First-principles data

La3YO6 in P3m1 by PET-OMat-S (machine-learned potential) → volume 16 Å³ per atom
I3PZn3 in Pm, uniaxial strain ε = -1.2% along [100] by DFT (PBEsol) → static dielectric constant 9
AlSr2Zn3 in P-6m2 by MACE-MPA-0 (machine-learned potential) → bulk modulus 34 GPa
Ag2MgI4 in P-42m by DFT (PBEsol) → elastic Debye temperature 110.5 K